Computed values

CuAg2VTe4 in P-42m, no. 111 by LDA => E_form -0.14 eV atom⁻¹
Au2Ag2Al in I4/mmm by LDA+SOC (remark: doubtful: it includes the strain energy of another functional's geometry) => E_form -0.19 eV atom⁻¹